First-principles data

Crystal; Space group; System; Method; Remark; Result
HoAu2; I4/mmm; (001) surface, 9.0 Å film; HSE06 hybrid DFT; doubtful: it includes the strain energy of another functional's geometry; surface energy γ 1.32 J/m2
trigonal PdLiKCl6; P312, #149; (11-20) surface, 6.3 Å film; rSCAN; doubtful: it includes the strain energy of another functional's geometry; surface energy γ 0.21 J/m2
tetragonal Hf5Te4; I4/m, #87; -; r2SCAN meta-GGA; -; DOS near E_F (about ±0.4 eV) 0.551 states/eV per atom
tetragonal TiZr2O6; P42/mnm, #136; (100) surface, 7.1 Å film; DFT-LDA; -; electron affinity χ 5.15 eV
tetragonal RhMgSr2O6; I4/m, #87; (100) surface, 5.5 Å film; r2SCAN meta-GGA; not the ground state; magnetic moment 0.30 μ_B/atom
orthorhombic MnCuCs2I5Cl; Fmm2, #42; -; HSE06 hybrid DFT; -; largest atomic spin magnetic moment 4.236 μ_B
monoclinic SnTa2O6; C2/m, #12; -; DFT (PBEsol); -; E_f -2.50 eV per atom
rhombohedral RuLiO3; R-3c, #167; magnesium-on-lithium substitution, 1 in 8; HSE06 hybrid DFT; doubtful: a missing or small moment may come from starting with too little spin, or none; DOS near E_F (about ±0.4 eV) 0.389 states/eV per atom
delta-Al3Pd2; -; zinc-on-palladium substitution, 1 in 18; AM05; doubtful: it includes the strain energy of another functional's geometry; energy of substitution 1.83 eV
trigonal Co5Fe3; P3m1, #156; (11-20) surface, 6.1 Å film; HSE06 hybrid DFT; doubtful: the cells may differ in a second way, such as a distortion that only some of them made, so their differences needn't come from the stated change; "DOS near E_F (about ±0.2 eV) 0.250 states/eV per atom; DOS spin polarization near E_F -25.84 %; largest atomic spin magnetic moment 3.256 μ_B"
triclinic Pd8Pt3Mg2; P-1, #2; (010) surface, 5.9 Å film; rev-vdW-DF2; -; work function Φ 4.48 eV
SmAgPb; P63mc; -; HISS; -; computed bandgap 0.00 eV
VTe4; -; tin-on-vanadium substitution in a sheet, 1 in 4; DFT-LDA; -; work function Φ 5.44 eV
trigonal ordered Hf0.75Zr0.25Se0.75Te1.25; P3m1, #156; neutral hafnium interstitial, 48-atom cell; rVV10; -; DOS near E_F (about ±0.4 eV) 0.348 states/eV per atom
tetragonal In2Cu4TiMg; P4/mmm, #123; palladium-on-copper substitution, 1 in 16; r2SCAN+SOC; doubtful: it includes the strain energy of another functional's geometry; energy of substitution -1.09 eV
double perovskite Sr2AlTaO6; Fm-3m; Rb substituting for Sr, 1 in 8; DFT-LDA; doubtful: it includes the strain energy of another functional's geometry; energy of substitution 4.86 eV
RhCu4Al5; -; (110) film, about 9 Å thick ({310} on the underlying cubic axes), with Co for the outermost Cu; HSE06 hybrid DFT; -; "DOS near E_F (about ±0.2 eV) 0.248 states/eV per atom; DOS spin polarization near E_F -1.88 %"
NbW2S3Se3; P3m1; neutral S vacancy (site 3 of 3), 36-atom cell, from the pure elements; DFT-LDA; doubtful: it includes the strain energy of another functional's geometry; energy of formation 4.33 eV
tetragonal AlNiCoRu; I-4m2, #119; -; r2SCAN meta-GGA; -; magnetic moment 0.88 μ_B/atom
cubic IrCo3Ti4As4; P-43m, #215; -; HSE06 hybrid DFT; -; "ρ_calc 8.031 g/cm3; mean NN distance 2.419 Å; unit-cell parameter a 5.624 Å; mean separation ⟨d⟩ between iridium and its 8 closest neighbors 2.505 Å; mean separation ⟨d⟩ between cobalt and its 8 closest neighbors 2.413 Å"
In2Bi2Sb2Te9; -; tin-on-bismuth substitution in a sheet, 1 in 4; SevenNet-l3i5 (machine-learned potential); -; energy of substitution 0.04 eV
tetragonal AgHoTe2; P-421m, #113; -; MGGAC; -; magnetic moment 1.00 μ_B/atom
orthorhombic NiPt5Ge4; Amm2, #38; -; DFT (PBEsol); -; E_f -0.44 eV per atom
Pt3Au2; -; (0001) film, about 12 Å thick ({111} on the underlying cubic axes), with Pd for the outermost Pt; DFT (PBEsol); -; DOS near E_F (about ±0.2 eV) 0.995 states/eV per atom
hexagonal ZnPtSr; P-6m2, #187; (11-20) surface, 4.3 Å film; DFT (PBEsol); -; work function Φ 2.98 eV
monoclinic Sc6GeS5; C2/m, #12; -; HSE06 hybrid DFT; doubtful: it includes the strain energy of another functional's geometry; E_f -1.88 eV per atom
tetragonal Ru3NbTaTi; P4mm, #99; -; HSE06 hybrid DFT; -; computed bandgap 0.00 eV
cubic Al4MgCa; F-43m, #216; -; HSE06 hybrid DFT; -; DOS near E_F (about ±0.4 eV) 0.450 states/eV per atom
Be4FeSi; F-43m; -; DFT (PBEsol); -; "single-crystal elastic constant C44 150.0 GPa; Poisson's ratio (Hill) 0.153"
trigonal VTiZrN3; P3m1, #156; -; r2SCAN meta-GGA; doubtful: the cell's symmetry or starting geometry may have kept it from a lower structure; DOS near E_F (about ±0.4 eV) 0.547 states/eV per atom
trigonal Ho2O3; P-3m1, #164; -; PBEsol+SOC; not the ground state; "largest atomic spin magnetic moment 3.723 μ_B; magnitude of the largest atomic orbital magnetic moment 3.293 μ_B"
ordered AuBr0.5I0.5; -; sulfur-on-iodine substitution in a sheet, 1 in 9; HSE06 hybrid DFT; doubtful; electron affinity χ 4.76 eV